First-principles data

the second transition state in the aqueous cleavage of the Si-O bond of SiH(OH)2-OSiH3 (a cluster model of hydrogen silsesquioxane) by H3PO4 (3 further explicit waters, etchant at 1 mol/L, associative path; at this point: H transfer) was studied in ωB97M-V/SMD//B3LYP-D4, where its Wiberg bond index of the Si–O bond to the leaving group equals 0.44, its central Si atomic charge (IAO) equals 1.62 e and its IAO charge q(O) of the leaving atom equals -0.93 e.